- clean (111) facet of Cu, HfCl4 adsorbed on a full inhibitor layer of pyridine (bound by pyridine → C5H4N* + ½ H2; 4.7 per nm²), less one molecule per cell,, 1.48 nm² supercell: transition-state theory on optB88-vdW//r2SCAN+rVV10 (remark: not checked against measurements; it binds more strongly between the inhibitors; rates may be too high at low temperature; with estimated vibrations) log10 of the rate constant of molecular desorption in s⁻¹ (150 °C) 7.7, log10 of the rate constant of molecular desorption in s⁻¹ (250 °C) 9.4, log10 of the rate constant of molecular desorption in s⁻¹ (350 °C) 10.6
- amorphous SiO2 with 4.1 OH per nm², MoO2Cl2 adsorbed on a full inhibitor layer of (dimethylamino)dimethyl(3,3,3-trifluoropropyl)silane (bound by SiMe2(C2H4CF3)(NMe2) + H* → SiC5H10F3* + C2H7N; 2.1 per nm²), 1.45 nm² cell: transition-state theory on optB88-vdW//r2SCAN+rVV10 (remark: not checked against measurements; one patch of a glass that a learned potential made; the slab has a lower form; with estimated vibrations) log10 of the rate constant of molecular desorption in s⁻¹ (250 °C) 11.4, log10 of the rate constant of molecular desorption in s⁻¹ (400 °C) 12.5, log10 of the rate constant of molecular desorption in s⁻¹ (550 °C) 13.2
- pristine (100) surface of TiN, tricarbonyl(trimethylenemethane)ruthenium adsorbed on a full inhibitor layer of diethyl disulfide (bound by Et2S2 → 2 C2H5S*; 2.8 per nm²), 1.78 nm² supercell: transition-state theory on optB88-vdW//r2SCAN+rVV10 (remark: not checked against measurements; its electronic state is in doubt; with estimated vibrations) log10 of the rate constant of molecular desorption in s⁻¹ (150 °C) 11.6, log10 of the rate constant of molecular desorption in s⁻¹ (250 °C) 12.8